DFT results

(11-20) RuIrCo surface (space group P3m1), 6.6 Å slab
functional: DFT (PBE)
calculated energy band gap: 0.00 eV

In5P2AsSb2 (space group R3m), (11-20) surface, 6.5 Å film
functional: WC
calculated energy band gap: 0.48 eV

Sn, (100) film, about 9 Å thick, with Ge for the outermost Sn
functional: DFT (PBEsol)
calculated energy band gap: 0.00 eV

(010) GaAlSb2 surface (space group Cm), 5.6 Å slab
functional: WC
calculated energy band gap: 0.00 eV